compound, case, method, remark, "log10 of the first-order rate constant for reaction of the adsorbed species, in s⁻¹, at 250 °C"
amorphous SiO2 with 4.1 OH per nm², "reaction [C2H3O2]* + HfI4 → I* + [C2H3O2]HfI3 at a full inhibitor layer of acetic acid (bound by AcOH + OH* → C2H3O2* + H2O; 3.4 per nm²), 1.45 nm² cell, gas at 10 Pa", transition-state theory on rev-vdW-DF2//r2SCAN+rVV10, not checked against measurements; one patch of a glass that a learned potential made; the slab has a lower form; with estimated vibrations, -4.6